[HISS] Ag3LiO2 (space group Amm2) (remark: doubtful: the cell and its end members may not have kept one structure): ΔE_mix vs. P42/mnm Li2O and P42/mnm Ag2O = -26.92 meV/atom